DFT results

tetragonal BaAuIn2Ge in I4mm; PET-OMAD-S (machine-learned potential); V/N 25.1 A^3/atom
monoclinic Cu3AgZn2Zr2Se8 in C2; HSE06; median optical transition energy 4.552 eV
tetragonal FePt4Pd (110) surface in P4/mmm, 3.9 Å thick; HISS; average DOS within approximately ±0.2 eV of the Fermi level 0.372 states/eV per atom; spin polarization near E_F 6.58 %; largest local magnetic moment (spin contribution) 3.531 Bohr magnetons
monoclinic RbInP in C2/m; HSE06; theoretical width of the largest electronic gap close to E_F 1.119 eV; theoretical HOMO-LUMO gap 1.119 eV
tetragonal Hf2NbAg in P4/mmm; SevenNet-l3i5 (machine-learned potential) (remark: doubtful: it relaxed to a cell whose proportions differ from the given one's by over 8%); ΔE_f -0.07 eV per atom
triclinic In2NAs in P1, neutral point defect V(N) (site 3 of 3), 24 atoms/cell; r²SCAN; average outward relaxation of the first-neighbor shell around the defect -0.067 Å; largest atomic shift in the host crystal 0.578 Å
Ta3Al2C in P4132, (001) surface, 7.0 Å film; r2SCAN+SOC; theoretical band-gap energy 0.00 eV
tetragonal MgPt5Al2 in I4/mmm; PBEsol; elastic stiffness coefficient c33 264.1 GPa; elastic stiffness coefficient c44 95.34 GPa; Poisson's ratio from the Hill-averaged bulk and shear moduli 0.325; v_L (polycrystal) 4.536 km s⁻¹; transverse sound velocity v_t of the polycrystalline aggregate 2.312 km s⁻¹; Debye temperature from elastic constants 315.1 K